First-principles data

According to r²SCAN+rVV10, melt-quenched amorphous Ge21As9Se70 (remark: a learned potential made the glass) has a density ρ of 4.15 g/cm^3.

At the r²SCAN+rVV10 level, melt-quenched amorphous Si46Te54 (remark: a learned potential made the glass) shows a density ρ of 4.18 g/cm^3.

According to r2SCAN, amorphous Co41B24P20Fe15 (remark: a learned potential made the glass) has a density ρ of 6.94 g/cm^3.

According to a learned potential, melt-quenched amorphous Si0.84Al0.16O1.42N0.333 has a density ρ of 2.475 g/cm^3, a number density of 74.223 atoms/nm³ and a mean coordination of the cations of 4.010.